Calculated properties

With DFT (PBEsol), we obtain for Ru3AsP [P3m1] (3 + 3 superlattice) a theoretical Eg of 0.00 eV.
Calculations on cubic InAlPd6 [Fm-3m, #225] (1 + 1 superlattice) with PET-OMat-S (machine-learned potential) yield a ΔHf of -0.51 eV atom⁻¹.